r2SCAN meta-GGA run on NbIrSn (F-43m) finished: B0 = 187 GPa
r2SCAN meta-GGA run on Y₄SiS₃ (I4/mmm) finished: B0 = 89 GPa
r2SCAN meta-GGA run on La2CuAu2 (C2/m) finished: B0 = 64 GPa
r2SCAN meta-GGA run on Ca6Ag2Sn7 (C2/m) finished: B0 = 46 GPa